{"compound": "C10H8N6Se2Zn", "space_group": "Cmce, No. 64", "system": "(130) surface plane, terminated by H over HSe, 2 C (out of C4H2N), N, C, CH (out of C4H2N), H, N, Zn, HSe, C3HN (out of C4H2N), N, C, N, C3H2N (out of C4H2N), Se (out of HSe), H, N, Zn, N and HSe, from the bulk band edges", "method": "HSE06", "VBM depth below vacuum [eV]": 6.3}
{"compound": "hafnium triselenide (HfSe3)", "space_group": "Cmcm, No. 63", "system": "(110) surface plane, terminated by Se over Se and Hf", "method": "r2SCAN+rVV10", "outward displacement of the outermost Se atoms relative to the slab centre [Å]": 0.26}
{"compound": "BiSbTe3", "space_group": "P2/m, No. 10", "system": "Hf_Bi, in the growth that favours it most", "method": "r2SCAN+rVV10 with HSE06 band edges", "remark": "further charges may be stable", "formation energy (EF = Eg/2) [eV]": 0.56}
{"compound": "BaCu2GeS4", "space_group": "P3121, No. 152", "system": "Va_Cu, in the growth that favours it most", "method": "r2SCAN with HSE06 band edges", "formation energy (EF = Eg/2) [eV]": 0.09}
{"compound": "CaZn2Al2", "space_group": "I4/mmm", "system": "(112) surface, ending in Zn over CaAl2", "method": "r2SCAN", "outward displacement of the outermost Zn atoms relative to the slab centre [Å]": -0.16}
{"compound": "CsMn2V2O7Cl", "space_group": "Pma2, No. 28", "system": "(001) surface plane, terminated by Mn over Cl, from the bulk band edges", "method": "HSE06", "electron affinity (EA) [eV]": 2.6}
{"compound": "Al2CS", "space_group": "I-42d, No. 122", "system": "C_S, in the growth that favours it most", "method": "r2SCAN with HSE06 band edges", "remark": "further charges may be stable", "E_f(q = +4, EF = E_VBM) [eV]": 1.28, "E_f(q = +3, EF = E_VBM) [eV]": 1.60, "E_f(q = +2, EF = E_VBM) [eV]": 1.96, "E_f(q = 0, EF = E_VBM) [eV]": 4.17, "E_f(q = -1, EF = E_VBM) [eV]": 4.50, "E_f(q = -2, EF = E_VBM) [eV]": 6.11}
{"compound": "1T-tin diselenide", "space_group": "P-3m1, No. 164", "system": "(01-13) surface plane, terminated by Se over Sn", "method": "r2SCAN+rVV10", "direction-averaged surface stress (tensile positive) [N/m]": 0.4}